Computed values

crystal	space group	method	result
Sn₂InCeBr₈	P2/m, No. 10	HSE06	computed smallest valence-to-conduction band separation at the same k-point 2.95 eV
LiLuCl4	P2/c	HSE06	computed smallest valence-to-conduction band separation at the same k-point 6.30 eV; computed band gap in the presence of spin-orbit coupling 6.14 eV
TlCdIrH₆	P312, No. 149	HSE06	computed smallest valence-to-conduction band separation at the same k-point 3.03 eV; computed band gap in the presence of spin-orbit coupling 1.92 eV; computed minimum direct band gap with spin-orbit coupling 2.53 eV
C₁₃H₁₄N₄O₄	P1̄, No. 2	HSE06	computed smallest valence-to-conduction band separation at the same k-point 2.56 eV; computed band gap in the presence of spin-orbit coupling 2.52 eV
MnP₂O₇	P2₁/c, No. 14	HSE06	computed smallest valence-to-conduction band separation at the same k-point 3.03 eV
GaAgTeSe	I2₁2₁2₁, No. 24	HSE06	computed smallest valence-to-conduction band separation at the same k-point 1.33 eV; computed band gap in the presence of spin-orbit coupling 1.15 eV; computed minimum direct band gap with spin-orbit coupling 1.15 eV
NaKRbH₃	P2₁/m, No. 11	r2SCAN	computed smallest valence-to-conduction band separation at the same k-point 3.69 eV
BeLiNaF₄	Pnma, No. 62	r2SCAN	computed smallest valence-to-conduction band separation at the same k-point 8.56 eV
SnHgCs₂I₄	C2/m, No. 12	r2SCAN+rVV10	computed smallest valence-to-conduction band separation at the same k-point 2.34 eV; computed band gap in the presence of spin-orbit coupling 1.92 eV
LuP₃O₉ (lutetium metaphosphate)	Cc, No. 9	HSE06	computed smallest valence-to-conduction band separation at the same k-point 7.67 eV; computed band gap in the presence of spin-orbit coupling 7.64 eV; computed minimum direct band gap with spin-orbit coupling 7.66 eV
CsNbOCl4	C2	HSE06	computed smallest valence-to-conduction band separation at the same k-point 3.85 eV; computed band gap in the presence of spin-orbit coupling 3.72 eV
AuKRbP	P2₁/m, No. 11	HSE06	computed smallest valence-to-conduction band separation at the same k-point 1.46 eV; computed band gap in the presence of spin-orbit coupling 1.39 eV; computed minimum direct band gap with spin-orbit coupling 1.39 eV
CsCrN₆H₁₈Cl₄O₈	R3̄, No. 148	HSE06	computed smallest valence-to-conduction band separation at the same k-point 6.13 eV
CaP₆N₁₂H₄	Cmce, No. 64	HSE06	computed smallest valence-to-conduction band separation at the same k-point 5.67 eV; computed band gap in the presence of spin-orbit coupling 5.67 eV
Rb3Na3CaBr8	R-3m	HSE06	computed smallest valence-to-conduction band separation at the same k-point 5.50 eV; computed band gap in the presence of spin-orbit coupling 5.32 eV; computed minimum direct band gap with spin-orbit coupling 5.32 eV
AcLi₂CsSb₂	P3̄m1, No. 164	HSE06	computed smallest valence-to-conduction band separation at the same k-point 1.56 eV; computed band gap in the presence of spin-orbit coupling 1.02 eV; computed minimum direct band gap with spin-orbit coupling 1.33 eV